Calculated properties

Rh2YZn2 (P4/mbm, no. 127)
functional: GGA-PBEsol
elastic stiffness coefficient c33: 235.1 GPa
elastic stiffness coefficient c44: 59.14 GPa
ν_VRH: 0.322
longitudinal wave speed cL in a polycrystal: 4.993 km/s
polycrystalline shear wave velocity: 2.559 km/s
Debye temperature ΘD from the average sound velocity: 341.1 K

ordered MgS0.5Te0.5 (11-20) (R3m, no. 160), 6.4 Å thick
functional: GGA-PBEsol
calculated bandgap energy: 2.40 eV

wolframite-type NiO4W, As(O) (next to 2 Ni and 1 W), on 1 of 16 sublattice sites
functional: GGA-PBEsol
remark: not the ground state; doubtful: the moment doesn't fit the electron count, so bands are partly filled on this k-mesh
total spin magnetic moment of the cell: 5.138 Bohr magnetons
largest on-site spin moment: 1.445 Bohr magnetons

high-pressure clinoenstatite (MgSiO3) (C2/c), In substituting for Mg (site 1 of 2), 1 in 12
functional: r2SCAN+D3(BJ)-ATM
total spin magnetic moment of the cell: 1 Bohr magnetons
largest on-site spin moment: 0.238 Bohr magnetons

C4V3Zr (11-20) (R-3m, no. 166), 7.5 Å thick
functional: GGA-PBEsol
work function φ: 3.87 eV

IrRu2 (P-3m1, no. 164)
functional: vdW-DF-cx
mean density of states in a window of roughly ±0.2 eV centred on EF: 0.861 states/eV per atom

Ag6Cu5Al (Amm2), neutral Cu vacancy (next to 7 Ag and 5 Cu), 36-atom cell, from the pure elements
functional: r²SCAN
formation energy E_f: 0.66 eV

N3RhSr3 (P63/m, no. 176), Co(Rh), on 1 of 4 sublattice sites
functional: GGA-PBEsol
substitution energy E_sub: -0.50 eV